Calculated properties

## CoPdO₂ delafossite, +3.6% shear strain between [11-20] and [1-100]
v2-sregTM results
DOS within ~0.2 eV of EF: 0.143 states/eV per atom

## ZnSn₂CdTe₄ (space group C2/m, no. 12)
HSE06 results
DOS within ~0.2 eV of EF: 0.155 states/eV per atom

## BaPdGe3 (space group I4mm), -1% uniaxial strain along [110]
r2SCAN+D3(BJ)-ATM results
DOS within ~0.2 eV of EF: 0.375 states/eV per atom
energy relative to the unstrained structure: 0.708 meV/atom
σ (uniaxial, tension positive): -0.966 GPa

## Al₄Ga₃Sr₂Si (space group P-4m2, no. 115)
LDA (VWN) results
DOS within ~0.2 eV of EF: 0.248 states/eV per atom

## PdNiMg₂ (space group Fm-3m, no. 225)
r2SCAN results
DOS within ~0.2 eV of EF: 0.506 states/eV per atom
average Fermi velocity: 5.823 10⁵ m/s
Drude ħω_p (rms average over x, y and z): 6.530 eV
direction-averaged ρλ: 8.237 10⁻¹⁶ Ω m²

## BiCa₂Sb₂ (space group Immm, no. 71), +2.4% biaxial strain in the (100) plane, other dimensions held
PBEsol+D3(BJ) results
DOS within ~0.2 eV of EF: 0.419 states/eV per atom
energy relative to the unstrained structure: 10.41 meV/atom
half-trace of the in-plane stress tensor (compression negative): 2.351 GPa

## AlAu (space group P6/mmm, no. 191)
r2SCAN-L results
DOS within ~0.2 eV of EF: 0.354 states/eV per atom

## V₂TaN₃ (space group P4/mmm, no. 123)
r2SCAN results
DOS within ~0.2 eV of EF: 0.715 states/eV per atom
G_Hill: 96.26 GPa
Hill-averaged Young's modulus: 259.7 GPa
elastic stiffness c11: 512.3 GPa
elastic stiffness c12: 154.6 GPa
elastic stiffness c13: 186.2 GPa

## Zr₄AsC₂S (space group P-6m2, no. 187), on the lattice of Zr4AsN2S
AM05 results
DOS within ~0.2 eV of EF: 0.407 states/eV per atom

## Hf3TaO (space group Pm-3m), +4.5% uniaxial strain along [110], other dimensions held
HSE06 results
DOS within ~0.2 eV of EF: 0.369 states/eV per atom
energy relative to the unstrained structure: 33.12 meV/atom
σ (uniaxial, tension positive): 12.70 GPa

## Ti3Pd5 (space group P4/mmm), +3% biaxial strain in the (001) plane
HSE06 results
DOS within ~0.2 eV of EF: 0.406 states/eV per atom
energy relative to the unstrained structure: 21.71 meV/atom
half-trace of the in-plane stress tensor (compression negative): 7.537 GPa

## AlGa₃AsSb₃ (space group P3m1, no. 156)
WC results
DOS within ~0.2 eV of EF: 0.038 states/eV per atom

## GaInHf₄N₂ (space group P-6m2, no. 187)
r2SCAN results
DOS within ~0.2 eV of EF: 0.284 states/eV per atom

## AuPtNb₂ (space group I4/mmm, no. 139)
PBEsol results
DOS within ~0.2 eV of EF: 0.700 states/eV per atom
average Fermi velocity: 5.410 10⁵ m/s
G_Hill: 93.99 GPa
Hill-averaged Young's modulus: 247.8 GPa
elastic stiffness c11: 280.1 GPa
elastic stiffness c12: 195.2 GPa

## SnZrTiC (space group P6₃mc, no. 186), on the lattice of ScZrSnC
rVV10 results
DOS within ~0.2 eV of EF: 0.530 states/eV per atom

## La2AsSe (space group P4/mmm)
LDA results
DOS within ~0.2 eV of EF: 0.380 states/eV per atom
average Fermi velocity: 6.714 10⁵ m/s